With r²SCAN, we obtain for RuEuGe (space group P4/nmm) a 5d-projected local density of states at the Fermi level per eV per europium atom of 0.36, a 4f-projected local density of states at the Fermi level per eV per europium atom of 0.68, a 4d-projected local density of states at the Fermi level per eV per ruthenium atom of 0.47, a 4s-projected local density of states at the Fermi level per eV per germanium atom of 0.014 and a 4p-projected local density of states at the Fermi level per eV per germanium atom of 0.22.

With r²SCAN, we obtain for Cu$_{2}$IrCa$_{3}$ (space group Pnma) a 3d-projected local density of states at the Fermi level per eV per calcium atom of 0.42, a 5d-projected local density of states at the Fermi level per eV per iridium atom of 0.59 and a 3d-projected local density of states at the Fermi level per eV per copper atom of 0.12.